formula  space group  method  D(E) averaged from about 0.4 eV below to about 0.4 eV above EF [states/eV per atom]
Y₂SiTe  C2/m  TM  0.311
Nb₂Se  P4/nmm  BEEF-vdW  0.617